Simulation summary

formula  space group  theory  remark  energy of mixing from SrSnBr4 and SrPbBr4 in the P2/m structure [meV/atom]
monoclinic Sr2SnPbBr8  C2/m  MS1  doubtful: it includes the strain energy of another functional's geometry  0.079